First-principles data

At the rev-vdW-DF2//r2SCAN+rVV10 level, the reaction O-H* + Si2Cl6 + NH3 → O-Si(SiCl3)Cl2* + NH3·HCl (first ligand exchange; SiCl3 = trichlorosilyl) on α-cristobalite SiO₂(101) with a single-silanol density of 4.9 nm⁻² (simulation box cross-sectional area: 1.63 nm2) (remark: r2SCAN+rVV10 missed its lab check on barriers; the saddle covers only part of the step) shows an E_a (from the adsorbed state) of 0.36 eV and an E_TS relative to the separated reactants of -0.98 eV.
At the rev-vdW-DF2//r2SCAN+rVV10 level, the reaction AsHC(CH3)3* → AsH* + H* + CH2C(CH3)2(g) (β-hydride elimination; the group's β H atom goes to a surface Ge atom that is two bonds from its site) at the two atoms of one dimer (Ge-AsHC(CH3)3 and Ge-H) on otherwise clean Ge(001)-(2×1) surface (slab model with a 2.56 nm² lateral cell) (remark: not checked against measurements; a lower path may exist) shows a forward reaction barrier, E_a,fwd of 2.18 eV and a reverse barrier from the adsorbed products of 1.37 eV.
At the rev-vdW-DF2//r2SCAN+rVV10 level, the reaction O-TaCl4* + H2O → O-TaCl3(OH)* + HCl (co-reactant's ligand exchange; following O-H* + TaCl5 → O-TaCl4* + HCl; the grafted Ta is bonded to one O and two OH of the surface) on hydroxylated α-Al₂O₃(0001), with 15.3 bridging OH per nm² (simulation box cross-sectional area: 1.37 nm2) (remark: r2SCAN+rVV10 missed its lab check on barriers; a higher saddle may lie on the way; a lower path may exist) shows an E_a (from the adsorbed state) of 0.93 eV and an E_TS relative to the separated reactants of 0.21 eV.
According to HSE06-D3(BJ)//r2SCAN+rVV10, the reaction Ge2H6(g) → Ge2H5* + H* (dissociative adsorption) at neighbouring atoms of two dimers in one row (bare Ge and bare Ge) on clean Si(001)-2x1 (slab model with a 2.36 nm² lateral cell) (remark: r2SCAN+rVV10 missed its lab check on barriers) has an activation barrier from the adsorbed state of 0.49 eV.
At the r2SCAN+rVV10 level, the reaction NH2(g) + H* → NH3(g) (abstraction by a radical) at a surface N adatom on H-passivated InN(0001) (2×2) surface with N adatoms (slab model with a 1.30 nm² lateral cell) (remark: this method missed its lab check on barriers; the surface has already gained unpaired spins) shows an activation barrier from the adsorbed state of 0.52 eV and an overall kinetic barrier for reaction and desorption (largest cumulative climb between any state and a later one) of 1.35 eV.
According to rev-vdW-DF2//r2SCAN+rVV10, the etch step H2O2(g) → H2O (near the surface, with no covalent bond to it) + O (on the site's own Si and its neighbour Si), with the surface's Si-Si parted (the first reaction of H2O2 near the Si-Si back bond of (*Si)(*SiH)SiF2; once the site has reacted with 1 HF) on Si(110), with one H on each top Si atom (1.25 nm² cell) (remark: r2SCAN+rVV10 missed its lab check on barriers; another bond may react more easily) has an energy barrier from the adsorbed reactants to the transition state of 0.21 eV, a barrier height relative to the separated reactants of -0.10 eV and a back-reaction barrier of 5.12 eV.
At the rev-vdW-DF2//r2SCAN+rVV10 level, the reaction O-H* + O-GaMe2* → (O)2GaMe* + CH4 (later ligand exchange; following O-H* + GaMe3 → O-GaMe2* + CH4; the grafted Ga is bonded to one O and one OH of the surface) on monoclinic HfO₂(1̄11) bearing 2.3 terminal OH and 2.3 bridging OH per nm² (hydroxylated) (simulation box cross-sectional area: 1.31 nm2) (remark: r2SCAN+rVV10 missed its lab check on barriers) shows a barrier height ΔE‡ of 1.55 eV and a reverse barrier from the adsorbed products of 1.29 eV.
At the r2SCAN+rVV10 level, the reaction N-H* + Mn(EtCp)2 → N-Mn(EtCp)* + EtCpH (first ligand exchange) on NH₂/NH-terminated β-Si₃N₄(0001) (6.0 NH₂ nm⁻², 6.0 NH nm⁻²) (slab model with a 1.50 nm² lateral cell) (remark: this method missed its lab check on barriers; a higher saddle may lie on the way; a spin crossing wasn't calculated) shows an activation barrier from the adsorbed state of 1.47 eV and a reverse barrier from the adsorbed products of 0.33 eV.
At the RPBE//r2SCAN+rVV10 level, the reaction BH3(g) + Cl* → BH2* + HCl(g) (exchange with a surface group; the two bonds swap partners) at a surface Sn atom next to Ge on Cl/Ge(001)-(2×1) (slab model with a 2.56 nm² lateral cell) (remark: not checked against measurements; the saddle covers only part of the step) shows an activation barrier from the adsorbed state of 0.65 eV, a transition state energy with respect to the isolated reactants of 0.94 eV and an overall kinetic barrier for reaction and desorption (largest cumulative climb between any state and a later one) of 0.94 eV.
According to RPBE//r2SCAN+rVV10, the reaction CH3* + H* → CH4(g) (recombinative desorption) at a threefold atom at the trench's edge and the dimer atom that it bears (In-CH3 and As-H) on otherwise clean InAs(001)-β2(2×4) surface (slab model with a 2.96 nm² lateral cell) (remark: r2SCAN+rVV10 missed its lab check on barriers; a higher saddle may lie on the way) has a forward reaction barrier, E_a,fwd of 1.57 eV and a reverse barrier from the adsorbed products of 2.22 eV.
At the HSE06-D3(BJ)//r2SCAN+rVV10 level, the reaction H2(g) + Cl* → H* + HCl(g) (exchange with a surface group; the molecule's H atom bonds to the surface group's Cl atom, and the rest of the molecule stays on the surface) at a surface Al atom on otherwise clean AlN(112̄0) (an adjacent N capped with H, A_cell = 1.07 nm²) (remark: not checked against measurements; no saddle was found) shows an E_a (from the adsorbed state) of 2.23 eV.
At the r2SCAN+rVV10 level, the reaction SiCl3CH3(g) → SiCl2CH3* + Cl* (dissociative adsorption; SiCl2CH3 goes to the C atom and Cl to the Si atom) at two bonded surface atoms (bare Si and bare C) on otherwise hydrogen-terminated 4H-SiC(112̄0) surface (simulation box cross-sectional area: 1.07 nm2) (remark: this method missed its lab check on barriers) shows an E_a (from the adsorbed state) of 0.52 eV, an E_TS relative to the separated reactants of -0.14 eV, an energy barrier in the reverse direction of 1.30 eV and a largest energy rise from any state to any later state along the reaction coordinate of 0.52 eV.